Simulation summary

Compound & Symmetry & Case & Functional & Remark & Calculated band gap [eV] & experimental value \\
\hline
tetragonal ScB₄ (100) & P4/mbm & 6.9 Å film & r2SCAN meta-GGA & - & 0.0 & - \\
tetragonal Co₅CuGa₄ (110) & P4/mmm & 6.0 Å film & HSE12s & - & 0.0 & - \\
corundum-type Ti₂O₃ (112̄0) & - & 10.1 Å film & MVS & doubtful: the gap is so narrow that the bands may be crossed or inverted & 0.0 & bulk Ti2O3 (α, R-3c): band gap = 0.1 eV (approximate value) \\
orthorhombic HfO₂ & Pbcn & - & HSE06 hybrid DFT & - & 6.4 & HfO2 (phase not stated): band gap = 5.55 eV \\
paolovite (Pd₂Sn) & - & (010) surface, 4.3 Å film & BLYP & - & 0.0 & bulk Pd2Sn (C37, Pnma): band gap = 0 eV (a metal, no gap) \\
orthorhombic GaVO₄ (110) & Cmcm & 13.8 Å film & HSE06 hybrid DFT & - & 1.7 & - \\
monoclinic ZrSnS₄ & P2₁/m & sheet, 1 layer & HISS & - & 2.6 & - \\
monoclinic LaY₅Sb₆ & C2/m & - & DFT (PBEsol) & - & 0.0 & - \\